Calculated properties

gaseous Si(tBu)F3, name: (tert-butyl)trifluorosilane | binary-encounter-Bethe (BEB) theory on Hartree-Fock orbitals with an ωB97M-V threshold (remark: not checked against measurements) | Maxwellian EII rate coefficient at kT_e = 2 eV: 1.1e-16 m³/s | Maxwellian EII rate coefficient at kT_e = 3 eV: 1.3e-15 m³/s | Maxwellian EII rate coefficient at kT_e = 5 eV: 1.1e-14 m³/s | Maxwellian EII rate coefficient at kT_e = 10 eV: 7.6e-14 m³/s
β-Si₃N₄ (P6₃/m), O on the N site neighboring Ge on the Si site (ON–GeSi), q = 0, S = 1/2, 3-fold coordinated N site with a mean Si–N distance of 1.73 Å, approximate Cs symmetry | r2SCAN on HSE06 geometries (remark: this charge is never the stable one) | total spin population on the Ge atoms: 0.51 electrons | total spin population on the N atoms: 0.46 electrons | total spin population on the O atoms: 0.00 electrons | total spin population on the Si atoms: 0.03 electrons
amorphous Ga-Zn-O with Ga:Zn = 1:1, Ga atom (with a share of the trapped electrons; neighbours O at 1.82, 1.90 and 1.90 Å; nearest metal Ga at 2.36 Å; 1.72 Å from the defect) at an O vacancy (charge 0; the missing O was bonded to 3 Ga; nearest metals Ga at 1.5 Å, Ga at 1.7 Å, Ga at 2.7 Å, Zn at 3.1 Å and Zn at 3.2 Å) | HSE06 on r2SCAN geometries (remark: such values missed their lab check; a learned potential made the glass) | ⁷¹Ga NMR quadrupolar coupling parameter C_Q: -19.2 MHz | quadrupolar asymmetry parameter ηQ: 0.03
F/Si(100) at a coverage of 13.5 atoms/nm² (starting from the clean p(2×2) buckled-dimer surface), one impact of a neutral 25 eV Ar atom, incident along the normal, aimed at a point 0.1 Å from the highest Si atom, on a line that passes 1.30 Å from F 0.8 Å above the top and 1.50 Å from F 0.6 Å above the top, slab at 0 K, at the moment of the greatest force on the projectile | r2SCAN+rVV10 on r2SCAN geometries (remark: not checked against measurements; one trajectory, not a mean) | potential energy V (zero for the slab at rest with the projectile far away): 12.84 eV
4H-SiC (P6₃mc), vacancy on the Si sublattice neighboring Ti on the Si site (VSi–TiSi), 4H polytype, charge -2, spin 1, on the hexagonal site of Si and the quasi-cubic site of Si, about Cs symmetry, nucleus: Ti with 4 C at 1.85 to 2.10 Å, part of the defect, 4.4 Å from the atom with the most spin | hybrid DFT (HSE06) (remark: not checked against measurements) | CQ(⁴⁷Ti): -37.3 MHz | electric field gradient asymmetry parameter: 0.51
La atom inserted into amorphous Ga₂O₃, net charge +1, Fermi energy at midgap, cell average over ground-state sites | r2SCAN+rVV10 on r2SCAN geometries (remark: not checked against measurements; a learned potential made the glass) | dissolution energy relative to bulk La: -6.03 eV | E_sol vs. isolated La atom: -10.24 eV
dissociative attachment of a free electron to TaH₂F₃ (gas phase, products TaHF₃⁻ and H) | PBE0-D3(BJ)//ωB97X-D3(BJ) (remark: not checked against measurements) | thermochemical threshold at 0 K: 1.67 eV
Fe adatom on free-standing single-layer 1T-PtSe₂ with a V_Pt monovacancy, at the site where it settles coming from above, 47 atoms per repeat unit of the sheet | r2SCAN+rVV10 | HOMO energy relative to the vacuum level on the atom's side: -5.79 eV | LUMO energy relative to the vacuum level on the atom's side: -4.79 eV
the gas-phase reaction Sb(iBu)3 → SbH(iBu)2 + Me2C=CH2 | ωB97M(2)//PBE0-D3(BJ) (remark: not checked against measurements) | Δ‡H at 298 K (one step): 261.5 kJ/mol
bixbyite In₂O₃, vacancy on the In sublattice (VIn), charge 0, spin 1/2, on the In site with 6 O at a mean 2.19 Å, about C2 symmetry, nucleus: In with 5 O at 2.05 to 2.21 Å, 3.16 Å from the atom with the most spin, mean of 2 alike | r2SCAN on HSE06 geometries (remark: the sign means little, as η is near 1) | e²Qq/h of ¹¹⁵In: -129 MHz
H-passivated In₀.₂₅Ga₀.₇₅N(0001), except at the reaction site, reaction NH2* + H* → NH3(g) (recombinative desorption) at two neighbouring top atoms (Ga-NH2 and Ga-H), H adatoms at 0.75 per surface atom, 1.11 nm² cell | r2SCAN+rVV10 (remark: not checked against measurements; one random arrangement of the alloy) | energy change of reaction, final state = separated products: 2.63 eV | surface reaction energy excluding product desorption: 0.88 eV | desorption energy of the gaseous product: 1.75 eV
Al-terminated Al₃Ti(110) slab with one Pt atom substituted for Al in its uppermost atomic plane | rev-vdW-DF2 (remark: this method missed its lab check on pure metals) | reaction energy ΔE for host + Pt(s) → Pt-substituted host + Al(s): -0.76 eV | E_segr from a like site at 5.4 Å depth to this site (negative if exothermic): 0.06 eV
3-atom Cu cluster on hydroxylated monoclinic HfO2(-111), with 2.3 terminal OH and 2.3 bridging OH per nm², lowest-energy flat-lying configuration | r2SCAN+rVV10 | min. d(Cu–Cu), intracluster: 2.31 Å | d_min to surface O: 1.94 Å | cluster net charge from Bader analysis: 0.28 e | cluster-projected net spin moment, Hirshfeld scheme: 0.5 Bohr magnetons | cluster–substrate binding energy excluding the relaxation of the detached cluster (positive = bound): 3.51 eV
neutral aqueous hydrolysis of Si(NH₂)₃–NHCH₃ (a cluster mimicking SiCN) at the Si–N bond, pure water, 3 explicit water molecules added, via the associative pathway | PBE0-D3(BJ)/SMD//B3LYP-D4 (remark: this method missed its lab check; ωB97M-V's Si-N barriers are far below those from measured etch rates) | Gibbs free energy barrier at 25 °C (largest rise from the reactants or any preceding minimum): 60.7 kJ/mol | log10 of the Eyring rate constant per bond (s⁻¹) in pure water at 25 °C: 2.2
amorphous In-Zn-O with In:Zn = 1:1, O atom (bonded to 2 In and 1 Zn; 1.80 Å from the defect) at an O vacancy holding one H (charge +1; as H on metal; the missing O was bonded to 3 In and 1 Zn; nearest metals In at 2.0 Å, In at 2.3 Å, In at 2.5 Å, Zn at 2.6 Å and Zn at 2.6 Å) | LAK on r2SCAN geometries (remark: such values missed their lab check; a learned potential made the glass) | ¹⁷O QCC (C_Q): 3.87 MHz
cubic GaP, H interstitial (Hᵢ), charge 0, spin 1/2, about C3v symmetry, nucleus: P with 4 Ga at 2.35 to 2.36 Å, 4.52 Å from the atom with the most spin, mean of 6 alike | DD-PBE0 on HSE06 geometries (remark: this charge is never the stable one; the isotropic part lacks core polarization) | A_iso(³¹P): 12.1 MHz | anisotropic part of the ³¹P hyperfine tensor, (A∥ − a_iso)/2: 2.14 MHz
a free-standing (100) film of 6 cation layers cut from rutile (P42/mnm) TiO2, 2×2 cell, with 2 × (O added as a peroxide) on each face per 54 Å² cell | r2SCAN+rVV10 (remark: not checked against measurements) | cation layer 1 effective coordination number (layers numbered from the surface, mean of top and bottom): 5.6 | cation layer 2 effective coordination number (layers numbered from the surface, mean of top and bottom): 5.8 | cation layer 3 effective coordination number (layers numbered from the surface, mean of top and bottom): 5.9
activated complex in the gas-phase protolytic reaction between TiI₄ and N₂H₄ that yields Ti(NH₂NH)I₃ and HI, 2-step reaction in the singlet state, step 1 | ωB97X-D3(BJ) | length of the Ti–I bond that is cleaved in the reaction: 4.29 Å | Mayer bond index of the Ti-I bond that the reaction cleaves: 0.05 | length of the H–N bond that is cleaved in the reaction: 1.07 Å | Mayer bond index of the H-N bond that the reaction cleaves: 0.78 | r(Ti–N) for the bond made in the reaction: 2.05 Å | Mayer bond index of the Ti-N bond that the reaction creates: 1.26
Ge–O bond cleavage in Ge(OH)₂F-OGe(OH)₃ (a cluster model of GeO₂) by H₂O₂ in aqueous solution with the reagent's O–O bond left intact, 3 extra explicit H2O, [etchant] = 1 M, associative pathway | ωB97M-V/SMD//B3LYP-D4 (remark: this method missed its lab check) | Gibbs free energy barrier at 25 °C (largest rise from the reactants or any preceding minimum): 37.1 kJ/mol | lg(k/s⁻¹) per bond from Eyring theory at 25 °C and c(etchant) = 1 mol/L: 6.3 | Eyring log(k2/M⁻¹ s⁻¹) per bond at 25 °C and infinite dilution: 6.3
amorphous In-Ga-O with In:Ga = 1:2, O atom (bonded to 4 Ga; 3.38 Å from the defect) at interstitial H (charge -1; as H on metal; nearest metals Ga at 1.5 Å, Ga at 2.2 Å, Ga at 2.8 Å, Ga at 3.1 Å and Ga at 3.7 Å) | DFT (r2SCAN) (remark: not checked against measurements; a learned potential made the glass; usually not the lowest form at this charge; includes a lasting rearrangement of the glass; without the cell's charged background, about 0.2 eV higher per unit of positive charge; with the core hole its sign may differ) | initial-state chemical shift of the O 1s binding energy from its mean in the defect-free film: -0.05 eV | initial-state ΔBE(O 1s) vs. the same atom without the defect: -0.05 eV
Ta/N co-substituted tetragonal ZrO₂ of space group P42/nmc, with Ta on 12.5% of cation sites and N on 6.25% of anion sites, zero stress, one Zr₂₈Ta₄O₆₀N₄ special quasirandom structure (SQS) | r2SCAN+rVV10 (remark: this method missed its lab check) | energy relative to the polar o-phase (Pca2_1): 33.2 meV per formula unit
a-Al₂O₃ slab with 7.2 surface OH per nm², inhibitor layer of pyridine (bound by pyridine → pyridine*), 1.11 nm² surface unit cell | rev-vdW-DF2//r2SCAN+rVV10 (remark: r2SCAN+rVV10 missed its lab check on layers' densities and losses; one more molecule would fit; one patch of a glass that a learned potential made; the slab has a lower form) | incremental reaction energy per molecule from 0 to 0.9 molecules per nm²: -1.35 eV | incremental reaction energy per molecule from 0.9 to 1.8 molecules per nm²: -0.73 eV
second intermediate in the aqueous cleavage of the Ge-Ge bond of GeH2F-GeH3 (a cluster model of germanium) by water, 3 further explicit waters, in pure water, associative path; at this point: with the bond broken and a new group on the center | ωB97M-V/SMD//B3LYP-D4 | partial charge on the central Ge from IAO population analysis: 1.26 e | leaving Ge atom charge (IAO): -0.31 e | Ge-O WBO (newly formed bond): 0.79
low-density a-InGaZnO₄ (ρ = 4.75 g/cm³), O atom (bonded to 1 In and 2 Zn at 1.87 to 2.05 Å), non-defective cell, melt-quench realization 3 | LAK on r2SCAN geometries (remark: such values missed their lab check; a learned potential made the glass) | ¹⁷O QCC (C_Q): 4.66 MHz